orthorhombic MnAl2 [Fddd], silicon incorporated on the aluminum sublattice, 25% Si-doped / PBEsol / density of states within about 0.4 eV of the Fermi energy: 0.536 states/eV per atom / spin polarisation near the Fermi level: -53.84 % / total magnetization of the cell: 1 μ_B / highest spin moment of any atom: 0.645 μ_B
hexagonal ScZn2 [P6_3/mmc] / vdW-DF3-opt2 / density of states within about 0.4 eV of the Fermi energy: 0.879 states/eV per atom